crystal  space group  system  method  remark  result
SiBr2(CH3)2 adsorbed on Mo(110)  -  -  optB88-vdW//rev-vdW-DF2  the same calculation in rev-vdW-DF2 missed its lab check on binding energies  free energy of adsorption with harmonic vibrational contributions at 200 °C and 10 Pa 0.25 eV; free energy of adsorption with harmonic vibrational contributions at 300 °C and 10 Pa 0.50 eV; free energy of adsorption with harmonic vibrational contributions at 400 °C and 10 Pa 0.75 eV
baddeleyite-type (P21/c) Hf0.5Zr0.5O2 with 3.12% of O sites left empty and no charge compensation of the vacancies  -  εxx = εyy = +2% referred to the polar phase's (111) plane, this phase's own lowest-energy orientation, one SQS realization, Hf16Zr16O62  HSE06 on r²SCAN+rVV10 geometries  not checked against measurements  calculated band gap Eg (counting any defect levels) 1.91 eV
the aqueous cleavage of the Al-O bond of AlF2(H2O)-OAl(OH)2(H2O) (a cluster model of Al2O3) by OH⁻  -  3 further explicit waters, etchant at 1 mol/L, hydrolysis  r²SCAN-D4/SMD//B3LYP-D4  this method missed its lab check; includes the metal's uptake of water; the metal may hold too few waters; forms with a further bridge, which can be much lower, were left out  Gibbs free energy of the reactant complex relative to the separated reactants at 25 °C -65.6 kJ/mol; Gibbs energy of activation Δ‡G from separated reactants (aluminum–oxygen bond cleavage, T = 25 °C) -45.3 kJ/mol; relative free energy of the product complex (PC) at 25 °C, with the sum of the isolated reactants set to zero -63.9 kJ/mol
SiH2(OH)-SiH2OH + CH3CO3H reaction (aqueous Si-Si oxidation, cluster model of Si)  -  multistep oxidation in 1 M etchant with 3 extra explicit solvent waters  ωB97M-V/SMD//B3LYP-D4  this method missed its lab check  effective activation Gibbs energy at 25 °C (maximum rise above the lowest preceding minimum, reactants included) 73.5 kJ/mol; per-bond log10 TST rate (rate in s⁻¹) for 1 M etchant at T = 25 °C -0.1; base-10 logarithm of the second-order rate constant per bond in L/(mol·s) from the Eyring equation at 25 °C and infinite dilution -0.1
VN (vanadium nitride)  P-6m2  Ru impurity, Δμi ≤ 0 and vacancy E_f ≥ 0 as the only bounds on the rich limits, no limits from other compounds  optB86b-vdW on r²SCAN geometries  not checked against measurements; this route is in doubt  equilibrium Ea for interstitial diffusion from the ground-state site, V-rich 9.53 eV; equilibrium Ea for interstitial diffusion from the ground-state site, N-rich 12.27 eV
gaseous NbO2Cl  -  name: chlorodioxoniobium  ωB97M-V without VV10//ωB97X-D3(BJ)  not checked against measurements  mean electronic polarisability at zero frequency 8.12 Å3
the aqueous cleavage of the Si-Si bond of SiH2(OH)-SiH2PH2 (a cluster model of phosphorus-doped silicon) by HF2⁻  -  3 further explicit waters, etchant at 1 mol/L, associative path  PBE0-D3(BJ)/SMD//B3LYP-D4  this method missed its lab check  Gibbs free energy of the reactant complex relative to the separated reactants at 25 °C 20.1 kJ/mol; ΔG_TS1 vs. isolated reactants (Si–F bond making plus 2 H transfers, T = 25 °C) 60.4 kJ/mol; Gibbs free energy of the first intermediate (adduct) relative to the separated reactants at 25 °C 38.6 kJ/mol; free energy of the second transition state (Si–Si bond breaking with hydrogen transfer) with respect to the isolated reactants at 25 °C 68.6 kJ/mol; second-intermediate free energy referenced to the free reactants (bond broken, entering group bonded to the centre, 25 °C) 53.7 kJ/mol; relative free energy of the product complex (PC) at 25 °C, with the sum of the isolated reactants set to zero -76.6 kJ/mol
the gas-phase reaction AlF2I → AlF2 + I  -  -  a collision-limit estimate on CCSD(T)//PBE0-D3(BJ) with Lindemann falloff  not checked against measurements  log10 of the upper-bound rate coefficient in s⁻¹ (300 °C, 100 Pa N2 buffer gas) -17.6
Cu2O(100) with 5.6 bridging OH per 100 Å² (model for the native oxide on copper)  -  reaction WF6 → WF5* + F* (with one of the surface's OH pulled off it and onto the W in the product's settled form, so that the unit has no bond to the surface), 1.43 nm² of surface per supercell  rev-vdW-DF2//r²SCAN+rVV10  not checked against measurements; a product has no bond to the surface, and might desorb  energy of the adsorbed products relative to the separated reactants, with surface annealing -0.53 eV
the gas-phase reaction AlCl2(OiPr) → AlCl(OiPr) + Cl  -  -  PBE0-D3(BJ)  not checked against measurements  bond dissociation enthalpy at 298 K 476.2 kJ/mol; entropy of reaction at 298 K and 1 bar 137 J/(mol K)
AlN  P63mc  slip by 1/3[1-100] on (0001), in the glide set  LDA on r²SCAN geometries  not checked against measurements  unstable SFE with out-of-plane relaxation only 2485 mJ/m²; γ-surface energy at the full slip vector, atoms relaxed only perpendicular to the slip plane 197 mJ/m²
Si–Si oxidation reaction between the HO2⁻ anion and the Si(SiH3)2(OH)–SiH3 molecular cluster model of silicon in water  -  multistep oxidation in 1 M etchant with 2 extra explicit solvent waters  ωB97M-V/SMD//B3LYP-D4  this method missed its lab check; the change with temperature is unreliable  effective activation Gibbs energy at 80 °C (maximum rise above the lowest preceding minimum, reactants included) 28.1 kJ/mol; per-bond log10 TST rate (rate in s⁻¹) for 1 M etchant at T = 80 °C 8.7
sinoite (disilicon dinitride oxide)  -  vacancy-vacancy pair (V_{Si}–V_{N}), charge +1, spin 1, about C1 symmetry, nucleus: Si with 2 O at 1.63 to 1.64 Å and 2 N at 1.72 to 1.93 Å, part of the defect, 3.31 Å from the atom with the most spin  PBEsol on HSE06 geometries  -  Voronoi spin population of the atom 0.017 electrons
a-GaZnO (Ga:Zn = 1:5)  -  Zn atom (neighbours O at 1.89, 1.94 and 2.03 Å; nearest metal Zn at 2.83 Å; 1.94 Å from the defect) at an O vacancy (charge +1; the missing O was bonded to 1 Ga and 2 Zn; nearest metals Ga at 1.8 Å, Zn at 1.9 Å, Zn at 2.0 Å, Zn at 3.2 Å and Ga at 3.2 Å)  r²SCAN  not checked against measurements; a learned potential made the glass; the isotropic part lacks core polarization; this form is never the stable one in HSE06  isotropic ⁶⁷Zn hyperfine coupling constant 120 MHz; smallest-magnitude principal component of the zinc-67 hyperfine interaction 112 MHz; intermediate-magnitude principal value of the ⁶⁷Zn hyperfine tensor 114 MHz; ⁶⁷Zn hyperfine tensor eigenvalue of greatest magnitude 133 MHz
a-InZnO (In:Zn = 1:2)  -  H atom (neighbours Zn at 1.75 Å (which has 3 O), Zn at 2.06 Å (4 O), In at 2.13 Å (5 O); nearest O at 2.77 and 2.78 Å) at an O vacancy holding one H (charge +1; as H on metal; the missing O was bonded to 2 In and 2 Zn; nearest metals Zn at 2.0 Å, Zn at 2.1 Å, In at 2.1 Å, In at 2.4 Å and Zn at 3.4 Å)  LAK on r²SCAN geometries  such values missed their lab check, which had only other elements; a learned potential made the glass; the sign means little, as η is near 1  C_Q(²H) -0.029 MHz; EFG asymmetry parameter η 0.90
Ir (iridium)  Fm-3m  [111] tensile test at a constant confining pressure of 4 GPa, other stresses relaxed, stress and strain measured from the hydrostatically compressed state  r²SCAN  past the first instability in r2SCAN  ε_trans along [1-10] at ε_axial = +10% -1.5 %; ε_trans along [1-10] at ε_axial = +12.5% -1.9 %; ε_trans along [1-10] at ε_axial = +15% -2.2 %; ε_trans along [1-10] at ε_axial = +17.5% -2.6 %; ε_trans along [1-10] at ε_axial = +20% -2.9 %; ε_trans along [1-10] at ε_axial = +22.5% -3.1 %